Compound, System, Method, Remark, Result
"SnSSe monolayer (S-Sn-Se from the bottom) on PtSe2, the upper layer displaced by 5/12 of the long diagonal of the cell relative to AbC CaB stacking", "sites lettered from the bottom, anions in capitals, strained to a common lattice, AbC AbC is at 1/3", r2SCAN+rVV10, not checked against measurements, "ΔE relative to AbC AbC stacking 12.61 meV per unit cell; distance from the top atomic plane of the lower layer to the bottom atomic plane of the upper layer 3.059 Å; out-of-plane potential difference (top minus bottom, in vacuum) 338.8 mV"
a bilayer of PtSSe (Se-Pt-S from the bottom) on SnS2 in AbC BcA stacking, "sites lettered from the bottom, anions in capitals, strained to a common lattice", rev-vdW-DF2, not checked against measurements; sensitive to the choice of valence shells, ΔE relative to AbC AbC stacking -3.66 meV per unit cell; distance from the top atomic plane of the lower layer to the bottom atomic plane of the upper layer 2.953 Å
a bilayer of ZrSSe (S-Zr-Se from the bottom) on PtSe2 in AbC CaB stacking, "sites lettered from the bottom, anions in capitals, strained to a common lattice", optB86b-vdW, not checked against measurements; sensitive to the choice of valence shells, ΔE relative to AbC AbC stacking 93.26 meV per unit cell; distance from the top atomic plane of the lower layer to the bottom atomic plane of the upper layer 3.558 Å
a bilayer of PtSSe (S-Pt-Se from the bottom) on HfS2 in AbC BcA stacking, "sites lettered from the bottom, anions in capitals, strained to a common lattice", r2SCAN+rVV10, not checked against measurements, "ΔE relative to AbC AbC stacking 19.08 meV per unit cell; distance from the top atomic plane of the lower layer to the bottom atomic plane of the upper layer 3.079 Å; out-of-plane potential difference (top minus bottom, in vacuum) 690.7 mV; rigid-layer shear (C) mode frequency 12.8 cm-1; out-of-plane rigid-layer mode frequency 28.7 cm-1; net number of electrons transferred per unit area from the lower layer to the upper layer 1.44 ×10¹² cm⁻²"